When an O atom (bonded to 1 In and 2 Zn; to 1 In and 3 Zn without the defect; 3.43 Å from the defect) at an O vacancy with one H 3.2 Å away (charge -1; as H on metal; the missing O was bonded to 4 Zn; the metals nearest to the vacant site are Zn at 1.5 Å, Zn at 1.6 Å, Zn at 2.0 Å, Zn at 2.7 Å and Zn at 3.2 Å) in amorphous indium-zinc oxide (1:3 In:Zn) is calculated with r2SCAN (remark: not checked against measurements; a learned potential made the glass; it may ionize in a larger cell; metals trap two of the electrons, and in HSE06 such forms are almost never as stable as charge +1; without the cell's charged background, about 0.2 eV higher per unit of positive charge; with the core hole its sign may differ), the initial-state O 1s binding-energy shift (relative to its element's mean in the defect-free film) is -0.10 eV and the initial-state O 1s binding-energy shift (relative to the same atom without the defect) is -0.37 eV.
We ran r2SCAN on an O atom (bonded to 3 Ga; 3.05 Å from the defect) at interstitial H (charge -1; as a hydroxyl; nearest metals Ga at 2.4 Å, Zn at 2.4 Å, Zn at 2.5 Å, Ga at 3.0 Å and Ga at 3.4 Å) in amorphous Ga-Zn oxide (Ga:Zn = 2:1) (remark: not checked against measurements; a learned potential made the glass; metals trap two of the electrons; includes a lasting rearrangement of the glass; without the cell's charged background, about 0.2 eV higher per unit of positive charge; with the core hole its sign may differ) and found that its initial-state O 1s binding-energy shift (relative to its element's mean in the defect-free film) is 0.74 eV and its initial-state O 1s binding-energy shift (relative to the same atom without the defect) is 0.15 eV.
We ran r2SCAN on an O atom (bonded to 2 Ga and 1 Zn; 2.49 Å from the defect) at interstitial H (charge -1; as a hydroxyl; nearest metals Ga at 2.3 Å, Ga at 2.5 Å, Ga at 2.5 Å, Zn at 3.0 Å and Zn at 3.5 Å) in amorphous gallium-zinc oxide (1:2 Ga:Zn) (remark: not checked against measurements; a learned potential made the glass; metals trap two of the electrons, and in HSE06 such forms are almost never as stable as charge +1; without the cell's charged background, about 0.2 eV higher per unit of positive charge; with the core hole its sign may differ) and found that its initial-state O 1s binding-energy shift (relative to its element's mean in the defect-free film) is 0.05 eV and its initial-state O 1s binding-energy shift (relative to the same atom without the defect) is -0.31 eV.
When an O atom (bonded to 3 In; to 4 In without the defect; 2.37 Å from the defect) (the higher in shift of 2 such) at interstitial H (charge -1; as a hydroxyl; nearest metals In at 2.4 Å, In at 2.6 Å, In at 2.8 Å, In at 2.8 Å and In at 3.5 Å) in amorphous indium-gallium oxide (3:1 In:Ga) is calculated with r2SCAN (remark: not checked against measurements; a learned potential made the glass; it may ionize in a larger cell; metals trap two of the electrons, and in HSE06 such forms are almost never as stable as charge +1; includes a lasting rearrangement of the glass; without the cell's charged background, about 0.2 eV higher per unit of positive charge; with the core hole its sign may differ), the initial-state O 1s binding-energy shift (relative to its element's mean in the defect-free film) is -0.34 eV and the initial-state O 1s binding-energy shift (relative to the same atom without the defect) is -0.43 eV.
We ran r2SCAN on an O atom (bonded to 1 In and 3 Ga; to 1 In and 2 Ga without the defect; 2.33 Å from the defect) at interstitial H (charge -1; as H on metal; nearest metals Ga at 1.5 Å, Ga at 1.7 Å, Ga at 2.9 Å, In at 3.0 Å and In at 3.3 Å) in amorphous indium-gallium oxide (1:1 In:Ga) (remark: not checked against measurements; a learned potential made the glass; usually not the lowest form at this charge; without the cell's charged background, about 0.2 eV higher per unit of positive charge; with the core hole its sign may differ) and found that its initial-state O 1s binding-energy shift (relative to its element's mean in the defect-free film) is -0.52 eV and its initial-state O 1s binding-energy shift (relative to the same atom without the defect) is -0.04 eV.
When an O atom (bonded to 4 In; 3.37 Å from the defect) at an O vacancy (charge +2; the missing O was bonded to 2 In and 1 Ga; nearest metals Ga at 2.0 Å, In at 2.3 Å, In at 2.6 Å, Ga at 2.9 Å and Ga at 3.7 Å) in amorphous indium-gallium oxide (2:1 In:Ga) is calculated with r2SCAN (remark: not checked against measurements; a learned potential made the glass; without the cell's charged background, about 0.2 eV higher per unit of positive charge; with the core hole its sign may differ), the initial-state O 1s binding-energy shift (relative to its element's mean in the defect-free film) is 0.47 eV and the initial-state O 1s binding-energy shift (relative to the same atom without the defect) is 0.26 eV.
We ran r2SCAN on an O atom (bonded to 3 In and 2 Zn; to 2 In and 2 Zn without the defect; 3.27 Å from the defect) at an O vacancy (charge +2; the missing O was bonded to 2 In and 1 Zn; nearest metals In at 2.1 Å, Zn at 2.4 Å, In at 3.0 Å, Zn at 3.0 Å and In at 3.2 Å) in amorphous indium-zinc oxide (2:1 In:Zn) (remark: not checked against measurements; a learned potential made the glass; includes a lasting rearrangement of the glass; without the cell's charged background, about 0.2 eV higher per unit of positive charge; with the core hole its sign may differ) and found that its initial-state O 1s binding-energy shift (relative to its element's mean in the defect-free film) is -0.04 eV and its initial-state O 1s binding-energy shift (relative to the same atom without the defect) is 0.17 eV.
When an O atom (bonded to 1 Ga and 2 Zn; 3.13 Å from the defect) at interstitial H (charge -1; as H on metal; nearest metals Ga at 1.6 Å, Zn at 2.2 Å, Ga at 2.5 Å, Zn at 2.9 Å and Zn at 3.0 Å) in amorphous gallium-zinc oxide (1:1 Ga:Zn) is calculated with r2SCAN (remark: not checked against measurements; a learned potential made the glass; usually not the lowest form at this charge; without the cell's charged background, about 0.2 eV higher per unit of positive charge; with the core hole its sign may differ), the initial-state O 1s binding-energy shift (relative to its element's mean in the defect-free film) is -0.52 eV and the initial-state O 1s binding-energy shift (relative to the same atom without the defect) is -0.06 eV.
We ran r2SCAN on an O atom (bonded to 3 In and 1 Zn; 3.34 Å from the defect) at interstitial H (charge -1; as a hydroxyl; nearest metals Zn at 2.4 Å, Ga at 2.4 Å, Ga at 2.5 Å, Ga at 2.7 Å and In at 2.9 Å) in amorphous phase of In-Ga-Zn-O with 3:2:1 cation stoichiometry (remark: not checked against measurements; a learned potential made the glass; metals trap two of the electrons, and in HSE06 such forms are almost never as stable as charge +1; includes a lasting rearrangement of the glass; without the cell's charged background, about 0.2 eV higher per unit of positive charge; with the core hole its sign may differ) and found that its initial-state O 1s binding-energy shift (relative to its element's mean in the defect-free film) is 0.39 eV and its initial-state O 1s binding-energy shift (relative to the same atom without the defect) is 0.06 eV.
We ran r2SCAN on an O atom (bonded to 2 In and 2 Ga; 3.75 Å from the defect) at an O vacancy holding two H (charge +2; as one H on metal and a hydroxyl; the missing O was bonded to 2 In and 1 Ga; nearest metals Ga at 1.9 Å, In at 2.7 Å, Ga at 3.0 Å, Ga at 3.2 Å and In at 3.4 Å) in amorphous indium-gallium oxide (1:2 In:Ga) (remark: not checked against measurements; a learned potential made the glass; without the cell's charged background, about 0.2 eV higher per unit of positive charge; with the core hole its sign may differ) and found that its initial-state O 1s binding-energy shift (relative to its element's mean in the defect-free film) is -0.17 eV and its initial-state O 1s binding-energy shift (relative to the same atom without the defect) is 0.19 eV.
When an O atom (bonded to 1 In, 1 Ga and 2 Zn; 3.48 Å from the defect) at interstitial H (charge -1; as a hydroxyl; nearest metals Ga at 2.3 Å, Zn at 2.6 Å, Ga at 2.6 Å, In at 2.8 Å and Zn at 2.9 Å) in amorphous In-Ga-Zn oxide (In:Ga:Zn = 1:4:1) is calculated with r2SCAN (remark: not checked against measurements; a learned potential made the glass; metals trap two of the electrons, and in HSE06 such forms are almost never as stable as charge +1; includes a lasting rearrangement of the glass; without the cell's charged background, about 0.2 eV higher per unit of positive charge; with the core hole its sign may differ), the initial-state O 1s binding-energy shift (relative to its element's mean in the defect-free film) is 0.14 eV and the initial-state O 1s binding-energy shift (relative to the same atom without the defect) is 0.01 eV.
When an O atom (bonded to 2 In and 2 Zn; 3.09 Å from the defect) at an O vacancy holding two H (charge +2; as one H on metal and a hydroxyl; the missing O was bonded to 3 In and 1 Zn; nearest metals In at 2.1 Å, In at 2.1 Å, Zn at 2.5 Å, In at 2.6 Å and Zn at 3.2 Å) in amorphous phase of In-Ga-Zn-O with 2:1:3 cation stoichiometry is calculated with r2SCAN (remark: not checked against measurements; a learned potential made the glass; without the cell's charged background, about 0.2 eV higher per unit of positive charge; with the core hole its sign may differ), the initial-state O 1s binding-energy shift (relative to its element's mean in the defect-free film) is -0.30 eV and the initial-state O 1s binding-energy shift (relative to the same atom without the defect) is 0.06 eV.
When an O atom (bonded to 2 In and 1 Ga; 3.99 Å from the defect) at interstitial H (charge +1; as a hydroxyl; nearest metals Ga at 2.4 Å, Zn at 2.6 Å, In at 2.7 Å, Ga at 3.2 Å and Zn at 3.3 Å) in amorphous InGaZnO4 of low density (4.75 g/cm³) is calculated with r2SCAN (remark: not checked against measurements; a learned potential made the glass; includes a lasting rearrangement of the glass; without the cell's charged background, about 0.2 eV higher per unit of positive charge; with the core hole its sign may differ), the initial-state O 1s binding-energy shift (relative to its element's mean in the defect-free film) is -0.06 eV and the initial-state O 1s binding-energy shift (relative to the same atom without the defect) is 0.31 eV.
When an O atom (bonded to 3 Ga; 2.74 Å from the defect) at interstitial H (charge -1; as a hydroxyl; nearest metals Ga at 2.4 Å, Ga at 2.6 Å, Ga at 3.0 Å, Ga at 3.4 Å and Ga at 3.4 Å) in amorphous Ga2O3 is calculated with r2SCAN (remark: not checked against measurements; a learned potential made the glass; metals trap two of the electrons; includes a lasting rearrangement of the glass; without the cell's charged background, about 0.2 eV higher per unit of positive charge; with the core hole its sign may differ), the initial-state O 1s binding-energy shift (relative to its element's mean in the defect-free film) is 0.11 eV and the initial-state O 1s binding-energy shift (relative to the same atom without the defect) is -0.07 eV.
We ran r2SCAN on an O atom (bonded to 2 In and 1 Ga; 3.46 Å from the defect) at interstitial H (charge -1; as a hydroxyl; nearest metals Ga at 2.4 Å, Ga at 2.4 Å, In at 3.0 Å, In at 3.0 Å and Zn at 3.3 Å) in amorphous phase of In-Ga-Zn-O with 3:1:1 cation stoichiometry (remark: not checked against measurements; a learned potential made the glass; metals trap two of the electrons, and in HSE06 such forms are almost never as stable as charge +1; includes a lasting rearrangement of the glass; without the cell's charged background, about 0.2 eV higher per unit of positive charge; with the core hole its sign may differ) and found that its initial-state O 1s binding-energy shift (relative to its element's mean in the defect-free film) is 0.19 eV and its initial-state O 1s binding-energy shift (relative to the same atom without the defect) is -0.03 eV.
We ran r2SCAN on an O atom (bonded to 4 Zn; 3.74 Å from the defect) at interstitial H (charge -1; as a hydroxyl; nearest metals Zn at 2.5 Å, Zn at 2.5 Å, Zn at 2.6 Å, Zn at 2.6 Å and Zn at 2.9 Å) in amorphous gallium-zinc oxide (1:5 Ga:Zn) (remark: not checked against measurements; a learned potential made the glass; it may ionize in a larger cell; metals trap two of the electrons, and in HSE06 such forms are almost never as stable as charge +1; includes a lasting rearrangement of the glass; without the cell's charged background, about 0.2 eV higher per unit of positive charge; with the core hole its sign may differ) and found that its initial-state O 1s binding-energy shift (relative to its element's mean in the defect-free film) is 0.28 eV and its initial-state O 1s binding-energy shift (relative to the same atom without the defect) is 0.02 eV.
We ran r2SCAN on an O atom (bonded to 3 Ga; 1.68 Å from the defect) at interstitial H (charge +1; as a hydroxyl; nearest metals Ga at 2.3 Å, Ga at 2.4 Å, Ga at 2.7 Å, Ga at 2.9 Å and Ga at 3.0 Å) in amorphous gallium-zinc oxide (5:1 Ga:Zn) (remark: not checked against measurements; a learned potential made the glass; without the cell's charged background, about 0.2 eV higher per unit of positive charge; with the core hole its sign may differ) and found that its initial-state O 1s binding-energy shift (relative to its element's mean in the defect-free film) is 0.22 eV and its initial-state O 1s binding-energy shift (relative to the same atom without the defect) is 0.03 eV.
We ran r2SCAN on an O atom (bonded to 1 In and 3 Ga; 2.90 Å from the defect) at an O vacancy with one H 2.9 Å away (charge -1; as H on metal; the missing O was bonded to 1 In and 2 Ga; the metals nearest to the vacant site are Ga at 1.4 Å, Ga at 1.6 Å, In at 2.2 Å, Ga at 2.8 Å and Ga at 3.5 Å) in amorphous phase of In-Ga-Zn-O with 2:3:1 cation stoichiometry (remark: not checked against measurements; a learned potential made the glass; metals trap two of the electrons, and in HSE06 such forms are almost never as stable as charge +1; without the cell's charged background, about 0.2 eV higher per unit of positive charge; with the core hole its sign may differ) and found that its initial-state O 1s binding-energy shift (relative to its element's mean in the defect-free film) is 0.68 eV and its initial-state O 1s binding-energy shift (relative to the same atom without the defect) is 0.05 eV.
When an O atom (bonded to 3 In; 3.14 Å from the defect) at an O vacancy (charge 0; the missing O was bonded to 4 In; nearest metals In at 1.9 Å, In at 2.1 Å, In at 2.3 Å, In at 2.8 Å and In at 3.9 Å) in amorphous In2O3 is calculated with r2SCAN (remark: not checked against measurements; a learned potential made the glass; the structure isn't a minimum in HSE06; it may ionize in a larger cell; with the core hole its sign may differ), the initial-state O 1s binding-energy shift (relative to its element's mean in the defect-free film) is -0.61 eV and the initial-state O 1s binding-energy shift (relative to the same atom without the defect) is 0.09 eV.
When an O atom (bonded to 1 In and 2 Ga; 3.75 Å from the defect) at interstitial H (charge +1; as a hydroxyl; nearest metals Ga at 2.3 Å, Ga at 2.5 Å, Ga at 2.5 Å, Ga at 2.7 Å and Ga at 3.2 Å) in amorphous indium-gallium oxide (1:5 In:Ga) is calculated with r2SCAN (remark: not checked against measurements; a learned potential made the glass; without the cell's charged background, about 0.2 eV higher per unit of positive charge; with the core hole its sign may differ), the initial-state O 1s binding-energy shift (relative to its element's mean in the defect-free film) is 0.62 eV and the initial-state O 1s binding-energy shift (relative to the same atom without the defect) is 0.30 eV.
When an O atom (bonded to 1 Ga and 2 Zn; 3.97 Å from the defect) at an O vacancy holding one H (charge -1; as H on metal; the missing O was bonded to 1 In, 1 Ga and 1 Zn; nearest metals Ga at 1.6 Å, Zn at 1.7 Å, In at 2.5 Å, Zn at 3.2 Å and Ga at 3.2 Å) in amorphous phase of In-Ga-Zn-O with 1:2:1 cation stoichiometry is calculated with r2SCAN (remark: not checked against measurements; a learned potential made the glass; metals trap two of the electrons, and in HSE06 such forms are almost never as stable as charge +1; without the cell's charged background, about 0.2 eV higher per unit of positive charge; with the core hole its sign may differ), the initial-state O 1s binding-energy shift (relative to its element's mean in the defect-free film) is -0.59 eV and the initial-state O 1s binding-energy shift (relative to the same atom without the defect) is -0.10 eV.
We ran r2SCAN on an O atom (bonded to 3 In; 3.26 Å from the defect) at an O vacancy holding one H (charge +1; as H on metal; the missing O was bonded to 3 In; nearest metals In at 2.1 Å, In at 2.3 Å, In at 2.4 Å, Zn at 3.1 Å and In at 3.8 Å) in amorphous indium-zinc oxide (5:1 In:Zn) (remark: not checked against measurements; a learned potential made the glass; without the cell's charged background, about 0.2 eV higher per unit of positive charge; with the core hole its sign may differ) and found that its initial-state O 1s binding-energy shift (relative to its element's mean in the defect-free film) is -0.33 eV and its initial-state O 1s binding-energy shift (relative to the same atom without the defect) is 0.20 eV.
We ran r2SCAN on an O atom (bonded to 4 In; 3.70 Å from the defect) at an O vacancy (charge +2; the missing O was bonded to 2 In and 1 Zn; nearest metals In at 2.3 Å, Zn at 2.4 Å, In at 2.6 Å, Zn at 2.9 Å and In at 3.1 Å) in amorphous phase of In-Ga-Zn-O with 4:1:1 cation stoichiometry (remark: not checked against measurements; a learned potential made the glass; without the cell's charged background, about 0.2 eV higher per unit of positive charge; with the core hole its sign may differ) and found that its initial-state O 1s binding-energy shift (relative to its element's mean in the defect-free film) is 0.21 eV and its initial-state O 1s binding-energy shift (relative to the same atom without the defect) is 0.05 eV.
When an O atom (bonded to 4 Zn; 3.04 Å from the defect) at interstitial H (charge -1; as a hydroxyl; nearest metals Zn at 2.5 Å, Zn at 2.6 Å, Zn at 2.7 Å, Zn at 2.8 Å and Zn at 2.9 Å) in amorphous indium-zinc oxide (1:2 In:Zn) is calculated with r2SCAN (remark: not checked against measurements; a learned potential made the glass; it may ionize in a larger cell; metals trap two of the electrons, and in HSE06 such forms are almost never as stable as charge +1; includes a lasting rearrangement of the glass; without the cell's charged background, about 0.2 eV higher per unit of positive charge; with the core hole its sign may differ), the initial-state O 1s binding-energy shift (relative to its element's mean in the defect-free film) is 0.23 eV and the initial-state O 1s binding-energy shift (relative to the same atom without the defect) is 0.05 eV.